DFT results

* Co2AlGe2, (0001) film, about 9 Å thick (on the ordered crystal's own axes), with Si for the outermost Ge: DFT-PBEsol average nearest-neighbour interatomic distance 2.325 Å, vertical distance between the top and bottom atoms 7.688 Å, nearest-neighbor distance between a substituted site and the rest of the film 2.260 Å
* MgZrRhZn (space group F-43m), (110) face, 4.5 Å film: DFT-r2SCAN average nearest-neighbour interatomic distance 2.607 Å, slab thickness d between the centres of the outermost atoms 2.595 Å, minimum interatomic distance 2.538 Å